[v2-sregTM] Sc₄AgZn (space group No. 123), (101) slab, 9.4 Å film: density of states within about 0.2 eV of the Fermi level = 1.575 states/eV per atom
[vdW-DF2] Fe₅Al₄Si (space group No. 123), (110) slab, 4.0 Å film (remark: doubtful): density of states within about 0.2 eV of the Fermi level = 1.010 states/eV per atom
[r2SCAN meta-GGA] epsilon-Ti₂N (space group No. 136), (001) slab, 4.5 Å film: density of states within about 0.2 eV of the Fermi level = 0.962 states/eV per atom
[DFT (PBEsol)] SrRuPF (space group No. 129): density of states within about 0.2 eV of the Fermi level = 0.294 states/eV per atom
[r²SCAN+SOC] Zr3C2N (space group P-3m1), (10-10) surface, 11.4 Å film: density of states within about 0.2 eV of the Fermi level = 0.389 states/eV per atom
[HSE12s] TaNbVW, (110) film, about 11 Å thick, with Ti for the outermost Nb: density of states within about 0.2 eV of the Fermi level = 1.100 states/eV per atom
[HSE06 hybrid DFT] Ti2VGe6 (space group C222): density of states within about 0.2 eV of the Fermi level = 0.294 states/eV per atom
[HISS] Ru₅Pt₄ (space group No. 139), (100) slab, 8.1 Å film: density of states within about 0.2 eV of the Fermi level = 0.663 states/eV per atom
[DFT-LDA] TiTe2 (space group P63mc), sheet, 1 layer: density of states within about 0.2 eV of the Fermi level = 0.491 states/eV per atom
[DFT (PBEsol)] Sn (space group No. 205): density of states within about 0.2 eV of the Fermi level = 0.445 states/eV per atom
[HSE06 hybrid DFT] Ta5WRu4 (space group P4/mmm): density of states within about 0.2 eV of the Fermi level = 0.741 states/eV per atom
[r²SCAN+rVV10] Cr3Pd7 (space group C2/m), (010) surface, 7.7 Å film (remark: not the ground state): density of states within about 0.2 eV of the Fermi level = 0.952 states/eV per atom, spin polarisation near the Fermi level = 69.07 %, largest spin moment on one atom = 3.841 μB
[HISS+SOC] HgBi₂ (space group No. 164), (101̄0) slab, 7.8 Å film (remark: doubtful): density of states within about 0.2 eV of the Fermi level = 0.439 states/eV per atom
[r²SCAN+SOC] Mg4PtSi2 (space group R-3m), (11-20) surface, 6.6 Å film: density of states within about 0.2 eV of the Fermi level = 0.386 states/eV per atom
[HSE06 hybrid DFT] ZrAsS (space group Immm), (100) surface, 7.2 Å film: density of states within about 0.2 eV of the Fermi level = 0.179 states/eV per atom
[HSE06 hybrid DFT] Sc₆SiS₅ (space group No. 12), (010) slab, 16.5 Å film: density of states within about 0.2 eV of the Fermi level = 0.395 states/eV per atom
[r²SCAN+D3(BJ)] TaSnS₄ (space group No. 12), two-dimensional (2D) nanosheet, 1 layer: density of states within about 0.2 eV of the Fermi level = 0.407 states/eV per atom
[PBEsol+SOC] SmTlSe₂ (space group No. 166): density of states within about 0.2 eV of the Fermi level = 2.169 states/eV per atom, largest spin moment on one atom = 5.186 μB, largest orbital moment on one atom, in size = 1.968 μB
[DFT (PBEsol)] Sc₅MnCu₄ (space group No. 123): density of states within about 0.2 eV of the Fermi level = 0.909 states/eV per atom, spin polarisation near the Fermi level = -27.37 %, shear modulus (Hill average) = 40.56 GPa, Young's modulus (Hill average) = 106.5 GPa, elastic constant C11 = 132.9 GPa, elastic constant C12 = 83.33 GPa
[BEEF-vdW] CaLaRh4In2 (space group P-6m2), (11-20) surface, 11.3 Å film: density of states within about 0.2 eV of the Fermi level = 0.718 states/eV per atom
[r2SCAN meta-GGA] TiNbAlN (space group No. 187), (112̄0) slab, 4.5 Å film: density of states within about 0.2 eV of the Fermi level = 0.617 states/eV per atom
[r2SCAN meta-GGA] Ti₂Ru (space group No. 63), (010) slab, 19.8 Å film: density of states within about 0.2 eV of the Fermi level = 0.925 states/eV per atom
[DFT (PBEsol)] Sr₂Ag₂In (space group No. 127), (101) slab, 9.4 Å film: density of states within about 0.2 eV of the Fermi level = 0.647 states/eV per atom
[HSE06 hybrid DFT] SrMgAg, thin (100)-oriented layer, about 9 Å thick (on the ordered crystal's own axes), with Cd for the outermost Ag: density of states within about 0.2 eV of the Fermi level = 0.667 states/eV per atom
[DFT (PBEsol)] TaNb7 (space group I4/mmm), (100) surface, 4.6 Å film (remark: doubtful): density of states within about 0.2 eV of the Fermi level = 1.324 states/eV per atom
[r²SCAN+rVV10] Sc3SiSe (space group P21/m): density of states within about 0.2 eV of the Fermi level = 0.905 states/eV per atom
[r²SCAN+D3(BJ)] AuF₂ (space group No. 64), two-dimensional (2D) nanosheet, 1 layer: density of states within about 0.2 eV of the Fermi level = 0.605 states/eV per atom
[r²SCAN+rVV10] Ta₂MoCrN₄ (space group No. 187), (112̄0) slab, 4.2 Å film: density of states within about 0.2 eV of the Fermi level = 0.558 states/eV per atom
[HISS] Rh₅CuAl₄ (space group No. 123), (110) slab, 6.3 Å film: density of states within about 0.2 eV of the Fermi level = 0.373 states/eV per atom
[r2SCAN meta-GGA] TiMnSb (space group No. 129), (001) slab, 6.0 Å film: density of states within about 0.2 eV of the Fermi level = 0.387 states/eV per atom
[r²SCAN+D3(BJ)-ATM+SOC] LaIrZn (space group No. 187), (112̄0) slab, 8.6 Å film: density of states within about 0.2 eV of the Fermi level = 0.479 states/eV per atom
[HSE06 hybrid DFT] Ni₂AuSn₄ (space group No. 166), (112̄0) slab, 4.2 Å film (remark: doubtful): density of states within about 0.2 eV of the Fermi level = 0.346 states/eV per atom